KAgCl₃ [C2/c], neutral Cl vacancy (2-fold site), 30 atoms per supercell by r2SCAN (remark: doubtful) → total magnetic moment per cell 1 μB
chalcostibite CuSbS₂ [Pnma], Ru substitutional on Cu, 1/8 substitution by r2SCAN+rVV10 → total magnetic moment per cell 1 μB, largest on-site spin moment 0.617 μB
Rb₅NaO₂Te [P4/mmm], neutral Te-on-Na antisite, 36 atoms per supercell by PBEsol → total magnetic moment per cell 1 μB, largest on-site spin moment 0.240 μB
Na₂MnZrSe₄ [P2/m], neutral native Zr interstitial, 32 atoms per supercell by BEEF-vdW (remark: not the ground state) → total magnetic moment per cell 16.1 μB, largest on-site spin moment 4.303 μB
HfSe3 [P21/m], Cr substituting for Hf, 1 in 8 by r2SCAN+rVV10 → total magnetic moment per cell 2 μB, largest on-site spin moment 2.759 μB
NaH₄AsO₅ [P2₁/m], Mo substitutional on As, 1/4 substitution by LDA → total magnetic moment per cell 1 μB, largest on-site spin moment 0.742 μB
TiSnS₂Se₂ [P3̄m1], neutral Se vacancy, 54 atoms per supercell by rVV10 (remark: doubtful: the moment doesn't fit the electron count, so bands are partly filled on this k-mesh) → total magnetic moment per cell 0.907 μB, largest on-site spin moment 0.073 μB
Tl4SiS4 [Cc], Cd substituting for Tl (site 1 of 4), 1 in 16 by r2SCAN → total magnetic moment per cell 1 μB, largest on-site spin moment 0.184 μB
LiNbO3-type ZnGeO3 [R3c], B substituting for Ge, 1 in 8 by PBEsol → total magnetic moment per cell 1 μB, largest on-site spin moment 0.120 μB
NiCdF₆ [R3̄], neutral Cd-on-Ni antisite, 32 atoms per supercell by LDA (remark: doubtful: the cell isn't fully relaxed) → total magnetic moment per cell 1.956 μB, largest on-site spin moment 0.261 μB
ε-FeSi [P2₁3], Zr substitutional on Fe, 1/32 substitution by r2SCAN+rVV10 (remark: doubtful: the moment doesn't fit the electron count, so bands are partly filled on this k-mesh) → total magnetic moment per cell 28.12 μB, largest on-site spin moment 1.845 μB
ScMn₆GaGe₅ [P6̄m2], neutral Ge vacancy (site 1 of 4), 39 atoms per supercell by PBEsol (remark: doubtful) → total magnetic moment per cell 30.86 μB
Mg₂Cd₅STe₆ [Cm], neutral Cd vacancy (site 5 of 5), 28 atoms per supercell by PBEsol (remark: doubtful) → total magnetic moment per cell 0.190 μB, largest on-site spin moment 0.042 μB
AlSb, Mo substitutional on Al, 1/16 substitution by PBEsol → total magnetic moment per cell 1 μB, largest on-site spin moment 0.750 μB
palmierite-type Sr₃V₂O₈, Ni substitutional on vanadium, 1/4 substitution by PBEsol → total magnetic moment per cell 1 μB, largest on-site spin moment 0.552 μB
rhombohedral LaGaO3 [R-3c], V substituting for La, 1 in 6 by r2SCAN+SOC → total magnetic moment per cell 1.993 μB, largest on-site spin moment 1.851 μB, maximum magnitude of the site-projected orbital moment 0.028 μB